According to GGA-PBEsol, a Cu substitutional on Mg (CuMg) in In8Mg (space group #139) (site fraction 1/4) has a density of states N(E) averaged over approximately E_F ± 0.4 eV of 0.448 states/eV per atom. According to SOGGA, Zn6Au8Pd (space group #148) (remark: doubtful) has a density of states N(E) averaged over approximately E_F ± 0.4 eV of 0.296 states/eV per atom. At the r²SCAN level, a (010)-oriented BiSc5 surface (space group #65) (thickness t = 7.0 Å) shows a mean nearest-neighbour (NN) spacing of 3.179 Å, an extent of the slab's atomic coordinates along the surface normal of 4.718 Å and a shortest interatomic distance d_min of 3.179 Å. At the HSE level, a (10-10)-oriented Al4CoRh2Ir surface (space group #166) (thickness t = 6.0 Å) shows a density of states N(E) averaged over approximately E_F ± 0.2 eV of 0.249 states/eV per atom, a degree of spin polarisation around E_F of -2.15 % and a largest local spin magnetic moment μ_spin of 1.820 μ_B. At the r²SCAN level, the (110) surface of γ-CuI (space group F-43m) (6.3 Å film) shows a mean nearest-neighbour (NN) spacing of 2.554 Å, an extent of the slab's atomic coordinates along the surface normal of 4.670 Å and a shortest interatomic distance d_min of 2.543 Å. At the r²SCAN level, an Ag substitutional on Ni (AgNi) (10-fold site) in Ni3CoGeSi3 (space group #25) (site fraction 1/12) shows a ΔE_sub of 2.3 eV. According to GGA-PBEsol, Cl substituting for B in SrPt2B (space group P3212) (1 in 9) has a density of states N(E) averaged over approximately E_F ± 0.4 eV of 0.320 states/eV per atom. At the GGA-PBEsol level, MnY2S4 (space group #227) shows a length of lattice vector a of 10.93 Å, a density of 3.676 g/cm³, a mean nearest-neighbour (NN) spacing of 2.492 Å and an average nearest-neighbor distance around S (CN = 4) of 2.633 Å. As measured, MnY2S4 (orthorhombic, Cmcm) has a density of 3.975 g/cm³ (X-ray density).